formula & space group & method & distance to the next valence band [eV] \\
\hline
Cs2CaI3Br & Immm & r2SCAN+rVV10 & 0.00 \\
triclinic CuGaIBr$_3$ & P1, no. 1 & r2SCAN+rVV10 & 0.01 \\
rhombohedral CsAcSe$_2$ & R-3m, no. 166 & r2SCAN+rVV10 & 0.00 \\
CsKNaF3 & P21/m & r2SCAN & 0.00 \\
ZnBeS2 & R3m & r2SCAN & 0.00 \\
monoclinic Na$_2$Ca$_3$Cl$_8$ & C2/m, no. 12 & r2SCAN+rVV10 & 0.01 \\
monoclinic BaGeAs$_2$ & C2/c, no. 15 & r2SCAN+rVV10 & 0.00 \\
SrZr2F10 & C2/c & r2SCAN & 0.00 \\